formula & symmetry & case & method & remark & result \\
\hline
GaAs & F-43m & Bi on As's site at the As core of the perfect 60° dislocation, Burgers vector 1/2⟨110⟩, line along ⟨110⟩, glide plane (111), core structure: glide set, with a 5/7 ring and a single period, one defect per 16.0 Å of line & HSE06 on r2SCAN geometries & not checked against measurements & ground-state charge of the core-segregated defect with E_F at the middle of the band gap 0.00 e; equilibrium charge state q in the bulk for E_F = E_VBM + E_g/2 0.00 e; core-site defect level (+2/0) above bulk E_v 0.44 eV \\
amorphous indium gallium zinc oxide with an atomic ratio of In:Ga:Zn = 2:1:3 & - & Zn atom (bonded to 4 O; 3.50 Å from the defect) at interstitial H (charge +1; as a hydroxyl; nearest metals Ga at 2.5 Å, In at 2.5 Å, Ga at 2.8 Å, Zn at 2.9 Å and In at 2.9 Å) & LAK on r2SCAN geometries & such values missed their lab check; a learned potential made the glass & electric quadrupole interaction constant C_Q(⁶⁷Zn) -19.3 MHz \\
supported Ir_4 cluster on surface-fluorinated α-Al2O3(0001) carrying 15.3 bridge-bonded F atoms/nm² & - & lowest form found, unreacted with the surface & rev-vdW-DF2 & the same calculation in r2SCAN+rVV10 missed its lab check & −E_form per atom of the adsorbed cluster, relative to isolated adatoms (positive = stable) 3.61 eV; adatom detachment energy (one atom, final state an isolated adatom) 5.53 eV; energy per atom above the bulk-metal reference 3.93 eV; E_b/n relative to isolated gas-phase atoms (positive = bound) 3.78 eV; energy to split into supported clusters of 2 and 2 atoms 4.76 eV \\
aqueous cleavage of the Ga-O bond of Ga(OH)2(H2O)-OSn(OH)3 (a cluster model of an oxide of In, Ga, Zn or Sn, such as IGZO or ITO) by oxalic acid & - & 3 further explicit waters, etchant at 1 mol/L, a path on which the metal first binds the new group & LC-ωPBE-D3(BJ)/SMD//B3LYP-D4 & this method missed its lab check; the change with temperature is unreliable; the metal has fewer neighbors than in many solids, so may react far more easily than its film; the metal may hold too few waters; ωB97M-V's barriers on metals are below measured ones; forms with a further bridge, which can be much lower, were left out & log10 of the reaction rate per bond in 1/s from the Eyring equation at 80 °C with 1 M etchant 5.2 \\
α-cristobalite SiO2(101) with 4.9 single silanols per nm² & - & band of the bend of OH bonded to Hf and Si (one mode per cell) at the reacting site before the step O-HfBr3* + H2S → O-HfBr2(SH)* + HBr (earlier: HfBr4 binds at O-H and loses Br as HBr), 1.6 nm² cell & DFT-PBEsol & not checked against measurements; rough, from few k-points & absolute IR intensity A per cell (E ∥ surface, both directions summed) 97 km/mol \\
Si & - & Au substitutional adjacent to the Na interstitial, charge -2, atom: Au with 4 Si at 2.31 to 2.44 Å and 1 Na at 2.55 Å, part of the defect & PBEsol ΔSCF on r2SCAN geometries & such values missed their lab check, which had only other elements; the reference defect: the ground state's spin is unsure; one k-point can split like atoms by about 0.3 eV; the frozen core may make Au's shifts too large; less sure, as charge may have moved towards the hole & ΔE_B(Au 4f) relative to Au_Si (q = -1) -0.90 eV \\
perovskite SrTiO3 with 4 Ba for Sr and 4 Hf for Ti in 8 formula units & - & one quasi-random cell, stress-free, space group Cc, pseudocubic axes a ≤ b ≤ c, single domain at 0 K and fixed strain & DFT-PBEsol & the same calculation in r2SCAN+rVV10 missed its lab check; omits the quantum motion that keeps real SrTiO3 non-polar & lowest principal static dielectric constant 50.7; intermediate principal static dielectric constant 50.8; static dielectric constant ε_s (largest principal component) 67.6 \\
clean Al(111) & - & ordered monolayer of the amine C12H27N (R-NH2 → RNH2*, R = dodecyl), 4.84 molecules per nm², 1 per cell & optB88-vdW on rev-vdW-DF2 geometries & not checked against measurements; a thicker slab binds a little more weakly & reaction energy per molecule relative to the uncoated surface and gas-phase molecules (negative = favorable) -1.95 eV \\
gaseous Fe(cod) & - & name: (1,5-cyclooctadiene)iron & ωB97M-V//ωB97X-D3(BJ) & not checked against measurements; a ground state's spin is unsure; spin-contaminated; more diffuse functions might bind the anion more & anion VDE 0.12 eV \\
MgO & - & Tc on the Mg site, charge +2, spin 3/2, about Oh symmetry, nucleus: Tc with 6 O at 2.02 Å, part of the defect and with the most spin & r2SCAN on HSE06 geometries & transition-metal guests' couplings missed their lab check; the orbital term is left out, and may be large & ⁹⁹Tc Fermi contact coupling -336 MHz; ⁹⁹Tc dipolar hyperfine constant b (A∥ = a + 2b) 0.00 MHz \\
cubic diamond (C) & - & Li substitutional, charge -2, spin 1/2, about C3v symmetry, nucleus: C with 4 C at 1.49 to 1.55 Å, 1.49 Å from the atom with the most spin, mean of 3 alike & DD-PBE0 on HSE06 geometries & - & ¹³C Fermi contact term a -12.8 MHz; axial component b of the carbon-13 hyperfine tensor (A∥ = a + 2b) 1.35 MHz; atomic spin population (Voronoi partitioning) 0.000 electrons \\
SiC & No. 216 & in uniaxial strain normal to (100), lateral lattice held & RPBE & - & σ_true at 1.2% tensile strain 4.48 GPa; σ_true at 3% tensile strain 11.1 GPa; σ_true at 6% tensile strain 21.6 GPa; σ_true at 9% tensile strain 31.6 GPa; σ_true at 12% tensile strain 41.0 GPa; σ_true at 15% tensile strain 49.7 GPa \\
amorphous In-Ga-Zn oxide (In:Ga:Zn = 5:1:6) & - & O atom (bonded to 3 In and 1 Zn; 3.25 Å from the defect) at an O vacancy holding two H (charge +2; as one H on metal and a hydroxyl; the missing O was bonded to 1 In and 2 Zn; nearest metals Zn at 1.9 Å, Zn at 2.0 Å, In at 2.2 Å, Zn at 2.7 Å and Zn at 3.1 Å) & DFT (r2SCAN) & such values missed their lab check; a learned potential made the glass & ¹⁷O NMR quadrupolar coupling parameter C_Q 3.08 MHz; asymmetry η_Q of the quadrupole coupling tensor 0.36 \\
W diffusion along the (20-21)[1-210] symmetric tilt grain boundary in hcp Ru & - & - & DFT (r2SCAN) & this method missed its lab check & migration energy of the W–vacancy pair on Ru sites along [1-210] 1.29 eV; migration energy of the W–vacancy pair on Ru sites along [10-1-4] 2.53 eV \\
o-HfO2 & No. 29 & C on the O site adjacent to Si on the Hf site, charge +1, spin 1/2, on the O site with 4 Hf at a mean 2.18 Å, about C1 symmetry, nucleus: Si with 3 O at 1.66 to 1.68 Å and 1 C at 1.85 Å, part of the defect, 1.85 Å from the atom with the most spin & hybrid DFT (HSE06) & the electron may be partly the host's own & atomic spin population (Voronoi partitioning) 0.022 electrons; integrated s spin density inside the atomic PAW sphere -0.004 electrons; net p-electron spin within the atom's projector augmented-wave sphere 0.001 electrons; atomic d spin population ρ_d (PAW sphere) 0.008 electrons \\
AlSb & - & Er on the Al site, with the pure elements as reservoirs & rev-vdW-DF2 with HSE06 band edges & the guest's 4f shell is frozen; not checked against measurements & formation energy (E_F = E_g/2) 0.20 eV; favoured charge state with the Fermi energy at the middle of the band gap 0.00 e \\
tetragonal MoSi2(110) ∥ Ti(0001) coincidence interface with B on an Si site & - & one solute atom per 0.71 nm², matched at 4:9 surface cells, rotated by 0.1°, Ti strained by 2.8% and 2.5% & DFT-PBEsol & not checked against measurements; an idealized interface, with no sites tried inside the Ti; a lower structure may exist; a lower, rearranged form isn't counted; the solute relaxes over 1 Å off that site & lowest segregation energy, referenced to a substitutional site in bulk MoSi2 (negative values favour segregation) -0.85 eV \\
gas-phase dissociative ionization e⁻ + Sn(iPr)(NMe2)3 → Sn(iPr)(NMe2)2 + NMe2⁺ (rearranged) + 2 e⁻ & - & - & PBE0-D3(BJ)//ωB97X-D3(BJ) & not checked against measurements & thermochemical threshold at 0 K 8.21 eV \\
Si(110)/SiO2/HfO2 stack & - & Hf atom (bonded to 6 O at 1.97 to 2.34 Å and 1 H at 2.03 Å; bonded to the added H; 1.2 Å into the amorphous HfO2 from the SiO2/HfO2 interface nearest the channel's lower face) at interstitial H (charge -1; 0.6 Å into the amorphous SiO2 from the SiO2/HfO2 interface nearest the channel's lower face) in a stack & HSE06 ΔSCF & atoms' shifts narrowly missed their lab check; one small model of the interface; a final state kept from drawing electrons into an empty level; the frozen core made Hf's shifts 21% too large in test molecules & ΔE_B(Hf 4f) referenced to the average line position inside the a-HfO2 layer without the defect -0.63 eV \\
amorphous indium gallium zinc oxide with an atomic ratio of In:Ga:Zn = 1:1:2 & - & Zn atom (bonded to 4 O; 3.99 Å from the defect) (the lower in coupling of 2 such) at interstitial H (charge -1; as H on metal; nearest metals Ga at 1.6 Å, In at 2.2 Å, Zn at 2.6 Å, Zn at 2.7 Å and Ga at 3.6 Å) & LAK on r2SCAN geometries & such values missed their lab check; a learned potential made the glass; usually not the lowest form at this charge; includes a lasting rearrangement of the glass & electric quadrupole interaction constant C_Q(⁶⁷Zn) -20.1 MHz \\
a shorted capacitor of polar (Pca21) Hf0.5Zr0.5O2 (001) between Ti-ended TiN(111) electrodes & - & 8 cation planes thick, ordered alloy, rock-salt TiN strained to fit the film, abrupt single-domain model, polarization counted from cubic fluorite, with Hf in place of all the outermost cations at its top interface, polarized toward the top interface, at the interface that the polarization points toward & r2SCAN+rVV10 & not checked against measurements & out-of-plane separation Δz between the film's outermost cations and the electrode's terminating plane 2.63 Å; Δz_buckling (first electrode layer) 0.21 Å; σ_Bader (electrode half next to the interface) 3.51 e/nm²; avg. Bader charge, outermost film O -1.35 e; largest outward offset of the film's O from its terminal cation layer 1.18 Å \\
Ta2C & P-3m1 & Fe on C's site, rich limits set by the pure elements or spontaneous vacancies, ignoring other compounds & optB86b-vdW on r2SCAN geometries & not checked against measurements & dissolution energy of Fe from bulk Fe (Ta-rich) 4.27 eV; dissolution energy of Fe from bulk Fe (C-rich) 6.26 eV \\
the reaction Co(Me-amd)* → Co* + Me-amd* on Co/Si-terminated CoSi2(110) & - & Me-amd: N,N'-dimethylacetamidinate & rev-vdW-DF2 & this method missed its lab check & barrier height from the adsorbed reactant to the transition state 0.48 eV \\
reaction Co(tmeda)Cl2* → Co(tmeda)Cl* + Cl* on Co/Si-terminated CoSi(100) precovered with 10.2 H per nm² & - & 1.56 nm² cell, tmeda: tetramethylethylenediamine & optB88-vdW//rev-vdW-DF2 & the same calculation in rev-vdW-DF2 missed its lab check on clean surfaces' barriers; the clean surface was searched harder than the layer; it binds differently on the clean surface & E_TS(covered) − E_TS(clean), both relative to the gas phase 2.19 eV \\